DFT results

With PBEsol, we obtain for ordered Ga<sub>0.5</sub>Al<sub>0.5</sub>As (11-20) [P-3m1] (11.2 Å slab) a surface energy of 0.55 J/m2.
With AM05, we obtain for ordered In<sub>0.6</sub>Al<sub>0.4</sub>P<sub>0.6</sub>Sb<sub>0.4</sub> (11-20) [R3m] (8.4 Å slab) (remark: doubtful: it includes the strain energy of another functional's geometry) a surface energy of 0.49 J/m2.